1. MoNaSe2 in P-1: DFT-r2SCAN ΔHf -0.83 eV atom⁻¹
2. BiInAu2La2 in Pmc21: DFT-PBE ΔHf -0.80 eV atom⁻¹
3. Mn2GeO6 in P42/mnm: r2SCAN+U ΔHf -1.86 eV atom⁻¹
4. LuFe2O4 in P2/m: r2SCAN+U ΔHf -2.42 eV atom⁻¹
5. BiGaAu in Cmce: DFT-PBE ΔHf -0.11 eV atom⁻¹
6. B2SO6 in I-42d: PBE0 ΔHf -1.86 eV atom⁻¹
7. AlTiCu2 in I4/mmm: DFT-r2SCAN ΔHf -0.30 eV atom⁻¹
8. NaBiS2 in C2/c, no spin: DFT-PBE ΔHf -0.74 eV atom⁻¹
9. CdPbTeO6 in P312: DFT-r2SCAN ΔHf -1.10 eV atom⁻¹
10. BaHI in P4/nmm: DFT-r2SCAN ΔHf -1.45 eV atom⁻¹
11. Na4Cu3MnO10(O2) in P1: DFT-r2SCAN ΔHf -1.10 eV atom⁻¹
12. Li3AuS2 in Ibam: HSE06+D3 ΔHf -1.18 eV atom⁻¹